We ran DFT-r2SCAN on Fe11BrO16 (Pmm2) and found that its density of electronic states g(E) within roughly 0.4 eV on either side of the Fermi level is 0.399 states/eV per atom, its spin polarization near the Fermi level is -89.17 % and its maximum local spin moment is 4.009 Bohr magnetons. We ran DFT-r2SCAN on Ti2WCo3Al3 (Amm2) and found that its density of electronic states g(E) within roughly 0.4 eV on either side of the Fermi level is 0.660 states/eV per atom. We ran HISS on a neutral Al vacancy in Ca5Zn2Al (Fmmm, no. 69) (cell size N_atoms = 32) and found that its density of electronic states g(E) within roughly 0.4 eV on either side of the Fermi level is 0.618 states/eV per atom. We ran DFT-r2SCAN on Pb substituting for Sn in PdAu6Sn (P-6m2) (1 in 6) and found that its density of electronic states g(E) within roughly 0.4 eV on either side of the Fermi level is 0.310 states/eV per atom. We ran DFT-PBEsol on a Sn dopant on a Ge site (8-fold site) in Pd25Ge9 (P-3, no. 147) (substituted fraction x = 1/9) and found that its density of electronic states g(E) within roughly 0.4 eV on either side of the Fermi level is 0.433 states/eV per atom. When a neutral Ta vacancy in HfTa2Si2 (P4/mbm, no. 127) (cell size N_atoms = 30) is calculated with r2SCAN+SOC, the density of electronic states g(E) within roughly 0.4 eV on either side of the Fermi level is 0.316 states/eV per atom. We ran optPBE-vdW on a neutral Ru vacancy (14-fold site) in Hf4Ru5Zn (P4/mmm) (40-atom cell) and found that its density of electronic states g(E) within roughly 0.4 eV on either side of the Fermi level is 0.467 states/eV per atom. We ran HISS on Ti substituting for Hf in HfCuAl2 (P4/mmm) (1 in 8) and found that its density of electronic states g(E) within roughly 0.4 eV on either side of the Fermi level is 0.274 states/eV per atom. When Fe5AgGe2 (R3m, no. 160) (closely spaced dopants) is calculated with DFT-PBEsol, the density of electronic states g(E) within roughly 0.4 eV on either side of the Fermi level is 0.866 states/eV per atom, the spin polarization near the Fermi level is -29.12 %, the total spin moment per cell is 19.62 Bohr magnetons and the maximum local spin moment is 2.515 Bohr magnetons. We ran SG4 on a neutral Co vacancy in Zr2Co2Au (P4/mbm, no. 127) (cell size N_atoms = 30) and found that its density of electronic states g(E) within roughly 0.4 eV on either side of the Fermi level is 0.947 states/eV per atom. When Nb2WSe2Te4 (P3m1, no. 156) is calculated with vdW-DF-cx, the density of electronic states g(E) within roughly 0.4 eV on either side of the Fermi level is 0.633 states/eV per atom. We ran AM05 on an In dopant on a Ti site in L12 TiIr3 (substituted fraction x = 1/8) and found that its density of electronic states g(E) within roughly 0.4 eV on either side of the Fermi level is 0.776 states/eV per atom. When a Ni dopant on a Hf site in AlB2-type hafnium diboride (P6/mmm, no. 191) (substituted fraction x = 1/8) is calculated with DFT-PBEsol, the density of electronic states g(E) within roughly 0.4 eV on either side of the Fermi level is 0.198 states/eV per atom. We ran DFT (LDA) on a neutral Al vacancy (next to 12 Al) in CoCuAl4 (P3m1, no. 156) (cell size N_atoms = 24) and found that its density of electronic states g(E) within roughly 0.4 eV on either side of the Fermi level is 0.544 states/eV per atom, its spin polarization near the Fermi level is -13.03 % and its maximum local spin moment is 0.537 Bohr magnetons. We ran DFT-r2SCAN on Mn3Fe4 (R3) (remark: doubtful: the cells may be in different spin or electronic states, so their differences needn't come from the stated change) and found that its density of electronic states g(E) within roughly 0.4 eV on either side of the Fermi level is 0.936 states/eV per atom, its spin polarization near the Fermi level is 44.21 % and its maximum local spin moment is 2.554 Bohr magnetons. When MgIn2 (I4/mmm, no. 139) is calculated with DFT (LDA), the density of electronic states g(E) within roughly 0.4 eV on either side of the Fermi level is 0.425 states/eV per atom. We ran BEEF-vdW on a P dopant on a N site (4-fold site) in Hf4N5 (I4/m, no. 87) (substituted fraction x = 1/20) and found that its density of electronic states g(E) within roughly 0.4 eV on either side of the Fermi level is 0.195 states/eV per atom. We ran DFT-HSE06 on a Nb dopant on a Sc site in ScPtGa (P-6m2, no. 187) (substituted fraction x = 1/12) (remark: doubtful: the cells may differ in a second way, such as a distortion that only some of them made, so their differences needn't come from the stated change) and found that its density of electronic states g(E) within roughly 0.4 eV on either side of the Fermi level is 0.381 states/eV per atom. We ran DFT-r2SCAN on a Pt dopant on an Au site (next to 2 Au, 2 In and 3 Sn) in Au4InSn2 (Pbam, no. 55) (substituted fraction x = 1/16) (remark: doubtful) and found that its density of electronic states g(E) within roughly 0.4 eV on either side of the Fermi level is 0.297 states/eV per atom. When Ta substituting for Ir in NbIr (P4/mmm) (1 in 16) is calculated with DFT-PBEsol, the density of electronic states g(E) within roughly 0.4 eV on either side of the Fermi level is 0.753 states/eV per atom. We ran HSE03 on neutral Ir on the Al site in Ir4Ga3Al (P4/mmm, no. 123) (cell size N_atoms = 32) and found that its density of electronic states g(E) within roughly 0.4 eV on either side of the Fermi level is 0.317 states/eV per atom. When a Zn dopant on an Al site in Sc5In2Al (Fmmm, no. 69) (substituted fraction x = 1/4) is calculated with vdW-DF3-opt2, the density of electronic states g(E) within roughly 0.4 eV on either side of the Fermi level is 1.217 states/eV per atom. We ran DFT-r2SCAN on a neutral Ni vacancy (next to 4 Fe, 4 Ni and 4 Pt) in Fe2Pt2PdNi3 (P4mm) (32-atom cell) and found that its density of electronic states g(E) within roughly 0.4 eV on either side of the Fermi level is 0.697 states/eV per atom, its spin polarization near the Fermi level is -54.20 %, its total spin moment per cell is 38.23 Bohr magnetons and its maximum local spin moment is 3.360 Bohr magnetons. We ran r2SCAN+SOC on Sc2Cu4AlGa5 (Cmmm, no. 65) and found that its density of electronic states g(E) within roughly 0.4 eV on either side of the Fermi level is 0.277 states/eV per atom.